Calculations on Mg-doped wurtzite ZnO with Mg on 50% of cation sites ((0001) film at -2% biaxial strain, one quasi-random Zn24Mg24O48 cell) with DFT (PBEsol) (remark: the same calculation in r2SCAN+rVV10 missed its lab check) yield an ordinary component of the high-frequency dielectric tensor, E ⊥ c of 3.74 and a high-frequency dielectric constant parallel to the c axis of 3.85.

With PBE0-D3(BJ)//ωB97X-D3(BJ), we obtain for the polar dissociation of an isolated CHF2CH2 molecule to C2H3F⁺ and F⁻ by electron impact (parent molecule: 2,2-difluoroethyl radical) (remark: not checked against measurements) a thermodynamic energy threshold E_thr at 0 K of 9.20 eV.